First-principles data

orthorhombic SrThTi2O6 [No. 26] by r2SCAN+U → magnetic moment per atom 0.00 μB per atom
monoclinic Ni2FeO3(OH) [No. 6] by r2SCAN+U → magnetic moment per atom 0.12 μB per atom
monoclinic CsNbI6 [No. 15] by r2SCAN+rVV10 → magnetic moment per atom 0.00 μB per atom
PtAu5In2 [Pmm2] by r²SCAN → magnetic moment per atom 0.00 μB per atom
monoclinic BiTh3Se4Cl [No. 6] by HSEsol → magnetic moment per atom 0.00 μB per atom
tetragonal Ag3Sb [No. 129] by r²SCAN → magnetic moment per atom 0.00 μB per atom
tetragonal Rb2PbCl2F4 [No. 139] by r²SCAN → magnetic moment per atom 0.00 μB per atom
tetragonal KLiTe [No. 129] by GGA-PBE → magnetic moment per atom 0.00 μB per atom
tetragonal Li2FeF4 [No. 139] by r2SCAN+U → magnetic moment per atom 0.00 μB per atom
Pb2YOsO6 [C2/m] by r²SCAN → magnetic moment per atom 0.00 μB per atom
Sr2NbMoO6 [I4/m] by r2SCAN+U → magnetic moment per atom 0.00 μB per atom
La2Ni2I [Cmmm] by r²SCAN → magnetic moment per atom 0.00 μB per atom
rhombohedral SnSb3 [No. 166] by r²SCAN → magnetic moment per atom 0.00 μB per atom
monoclinic Zr4PtSi4 [No. 12] by r²SCAN → magnetic moment per atom 0.00 μB per atom
MgTiO2 [Cm] by r2SCANh → magnetic moment per atom 0.00 μB per atom
orthorhombic GdCrAlB6 [No. 44] by GGA-PBE → magnetic moment per atom 0.00 μB per atom
cubic K2CrTcO6 [No. 225] by r2SCAN+U → magnetic moment per atom 0.00 μB per atom
hexagonal MgPb5 [No. 187] by r²SCAN → magnetic moment per atom 0.00 μB per atom
monoclinic Ag5Zn2Fe3O10 [No. 5] by r²SCAN (remark: the magnetic order is undecided) → magnetic moment per atom 0.15 μB per atom
Cr4Mn5Sn2 [R-3m] by GGA-PBEsol → magnetic moment per atom 0.00 μB per atom
Mo3Se3S [R-3] by r2SCAN+rVV10 (remark: the magnetic order is undecided) → magnetic moment per atom 0.09 μB per atom
MnTa2O6 [P42/mnm] by PBE+U → magnetic moment per atom 0.00 μB per atom
Mn3Ga4Si3N10 [P1] by r²SCAN → magnetic moment per atom 0.00 μB per atom
cubic TbHg3 [No. 221] by r²SCAN (remark: 4f moments left out) → magnetic moment per atom 0.00 μB per atom